We ran r²SCAN ΔSCF on r²SCAN+rVV10 geometries on a C atom (in a molecule with no bond to the surface; bonded to 3 H and S) of intact adsorbed MeSO3H on amorphous SiO<sub>2</sub> with 4.1 Si-CH<sub>3</sub> groups/nm² (coverage 0.69 per nm²) (remark: its lab check passed, but had no case like this; one small patch, and a learned potential made the glass) and found that its binding energy E<sub>b</sub> of the carbon 1s level with respect to the vacuum level of the surface without adsorbates (calibrated to one measured line) is 290.19 eV.